First-principles data

| Compound | Space group | Case | Functional | Remark | Substitution energy [eV] |
|---|---|---|---|---|---|
| rhombohedral FeBiO₃ | R3c, no. 161 | Au_Fe defect, 1 in 8 | PBEsol | - | 4.0 |
| orthorhombic In₃AsSSe₂ | Pmn2₁, no. 31 | Ge_As defect, 1 in 4 | SCAN+rVV10 | doubtful: it includes the strain energy of another functional's geometry | 1.2 |
| trigonal MoZr₂HfN₄ | P3m1, no. 156 | Nb_Hf defect, 1 in 4 | r²SCAN | - | 0.8 |
| trigonal AlPd₃Sc₂ | P3̄m1, no. 164 | In_Al defect, 1 in 8 | GAM | doubtful: it includes the strain energy of another functional's geometry | 0.2 |
| orthorhombic CdCa₂AsSb | Cmc2₁, no. 36 | Bi_Cd defect, 1 in 6 | LDA | doubtful: it includes the strain energy of another functional's geometry | 1.9 |
| rutile VO2 | P42/mnm | S substituting for O, 1 in 16 | WC | doubtful: it includes the strain energy of another functional's geometry | 4.5 |
| hexagonal Sr₄OCl₆ | P6₃mc, no. 186 | Ba_Sr defect (10-fold site), 1 in 16 | r²SCAN | - | -0.1 |
| tetragonal InPd₄Y₅ | P4/mmm, no. 123 | La_Y defect (14-fold site), 1 in 20 | HSE06 | - | 0.4 |
| trigonal VSi₂ | P3₂12, no. 153 | Co_Si defect, 1 in 18 | r2SCAN+rVV10 | doubtful: it includes the strain energy of another functional's geometry | 1.5 |
| Y4SbAsSe2 | P2/m | Ga substituting for As, 1 in 4 | PET-MAD-S 1.6 (machine-learned potential) | - | 2.0 |
| tetragonal Fe₃O₄ | I4₁/amd, no. 141 | Re_Fe defect (6-fold site), 1 in 12 | r2SCAN+rVV10 | doubtful: it includes the strain energy of another functional's geometry | 0.8 |
| Ca2Rh2As | P-1 | P substituting for As, 1 in 6 | PBEsol | - | -0.5 |
| tetragonal Zn₆TiMg | P4/mmm, no. 123 | Cd_Mg defect, 1 in 4 | vdW-DF2 | doubtful: it includes the strain energy of another functional's geometry | 0.9 |
| orthorhombic Ag₂PO₄ | Fddd, no. 70 | S_P defect, 1 in 6 | r²SCAN | doubtful: it includes the strain energy of another functional's geometry | 2.6 |
| orthorhombic Ga₄P₃Sb | Amm2, no. 38 | Te_Sb defect, 1 in 4 | BEEF-vdW | - | 0.1 |
| MgPd3O6 | Cmmm | Li substituting for Mg, 1 in 4 | PBEsol | - | 2.8 |
| tetragonal Ga₄Co₃Mn | P4/mmm, no. 123 | Ni_Co defect (8-fold site), 1 in 12 | PBEsol | - | -0.1 |
| triclinic SnCdGePAs | P1, no. 1 | Te_As defect, 1 in 7 | r²SCAN | - | 0.4 |
| orthorhombic CdMg₃O₄ | Pmn2₁, no. 31 | Cu_Cd defect, 1 in 4 | HSE06 | doubtful: it includes the strain energy of another functional's geometry | 1.3 |
| cubic NiTi₂ | Fd3̄m, no. 227 | In_Ti defect (6-fold site), 1 in 16 | rMS-RPBEl | doubtful: it includes the strain energy of another functional's geometry | 0.5 |
| Cr | Pm-3n | Mn substituting for Cr (14-fold site), 1 in 32 | PBEsol | - | 0.0 |
| L12 TiPd3 | Pm-3m | Ta substituting for Ti, 1 in 8 | TM | doubtful: it includes the strain energy of another functional's geometry | 1.1 |
| rhombohedral Cu₃Na₂KP₂ | R3̄m, no. 166 | Sr_Na defect, 1 in 8 | PET-MAD-S 1.6 (machine-learned potential) | - | -0.9 |
| monoclinic PtSn₃S₆Te₂ | Cm, no. 8 | Al_Sn defect (next to 4 S and 2 Te), 1 in 12 | r²SCAN | - | -1.0 |